Calculated properties

chlorinated monoclinic HfO2(-111), with 2.3 terminal Cl and 6.9 bridging Cl per nm², recoil ejection of Cl from the surface, kick along the outward normal to the Cl atom, which has 1 Cl-Hf bond to the surface and is outermost, 1.31 nm² cell at 0 K, one trajectory after a recoil of 5.187 eV
functional: r2SCAN molecular dynamics
remark: the fragment may still share charge with the slab where its flight was stopped
backward pull on the Cl atom 9.99 fs into the trajectory: 2.14 eV/Å
backward pull on the Cl atom 21.66 fs into the trajectory: 1.90 eV/Å
backward pull on the Cl atom 35.19 fs into the trajectory: 1.44 eV/Å
backward pull on the Cl atom 48.19 fs into the trajectory: 1.08 eV/Å
backward pull on the Cl atom 65.8 fs into the trajectory: 0.63 eV/Å

splitting of CH$_{2}$CO* into co-products CH$_{2}$* and CO* on the (10$\bar{1}$5) face of ruthenium
functional: harmonic transition-state theory on optB88-vdW//rev-vdW-DF2
remark: the same calculation in rev-vdW-DF2 missed its lab check on barriers; the saddle is mainly another motion than the bond's breaking
200 °C forward rate constant, log10(k/s⁻¹): 6.8
300 °C forward rate constant, log10(k/s⁻¹): 8.1
400 °C forward rate constant, log10(k/s⁻¹): 9.0
log10(k$_{rev}$/s⁻¹) at 300 °C, per site at unit coverages: 2.8
log10 of the reactive sticking probability at 300 °C: 0.0

cubic NiAl (Pm$\bar{3}$m), crystal surface cut parallel to the (2 $\bar{1}$ 1) plane, unreconstructed, vicinal to Al-ended (100), second lowest-energy edge termination in PBEsol at midway chemical potentials, whose least coordinated atom is Ni with 8 neighbours, with 1 fewer Al atom per period than the crystal and its terraces would have
functional: RPBE on rescaled PBEsol geometries
remark: not checked against measurements
surface formation energy (chemical potentials midway between the pure elements' limits): 1.76 J m-2

amorphous form of InGaZnO$_{4}$, O atom (neighbours Ga at 1.90 Å (which has 5 O), Zn at 2.03 Å (5 O), In at 2.08 Å (4 O); 2.6 Å from the defect) at an O vacancy holding one H (charge +1; as H on metal; the missing O was bonded to 2 In, 1 Ga and 1 Zn; nearest metals In at 2.0 Å, Zn at 2.1 Å, Ga at 2.2 Å, In at 2.8 Å and Zn at 3.2 Å)
functional: r2SCAN meta-GGA
remark: not checked against measurements; a learned potential made the glass; without the cell's charged background, about 0.2 eV higher per unit of positive charge; with the core hole its sign may differ
initial-state O 1s core-level binding energy shift relative to the O average in the defect-free film: -0.01 eV
O 1s binding energy shift in the initial-state approximation, relative to the same atom without the defect: 0.59 eV